DFT results

At the HSE06 hybrid DFT level, cubic TiSnBa2O6 [Fm-3m, #225] (uniaxially strained by -1.5% along [110]) shows a computed Eg (direct) of 4.662 eV, an elastic strain energy of 2.793 meV per atom and a uniaxial stress (tension positive) of -4.298 GPa. At the r2SCAN meta-GGA level, monoclinic ordered InP0.5As0.5 [Pm, #6] ((001) plane strained biaxially by +0.8%) shows a computed Eg (direct) of 0.435 eV. At the HSE06 hybrid DFT level, trigonal Fe2MgSr3O9 [P-3m1, #164] ((0001) biaxial strain, ε∥ = -4.5%, ε⊥ = 0) shows a computed Eg (direct) of 2.150 eV and a largest local spin magnetic moment μ_spin of 2.627 μB. According to r2SCAN meta-GGA, β-cesium tin bromide ((001) plane strained biaxially by +1.5%) has a computed Eg (direct) of 0.927 eV. At the HSE06 hybrid DFT level, rhombohedral Ga4C3 [R-3m, #166] (using the Al4C3 cell parameters) shows a computed Eg (direct) of 2.570 eV. At the DD-r2SCANH level, half-Heusler TiPtGe [F-43m] (+3.6% shear strain between [001] and [110]) shows a computed Eg (direct) of 2.228 eV. At the DFT-LDA level, trigonal BiInRbH [P3m1, #156] (using the CsInBiH cell parameters) (remark: doubtful: the gap is so narrow that the bands may be crossed or inverted) shows a computed Eg (direct) of 0.029 eV. At the r2SCAN meta-GGA level, Ta3N5 [Cmcm] (+0.5% biaxial strain in the (100) plane) shows a computed Eg (direct) of 1.829 eV.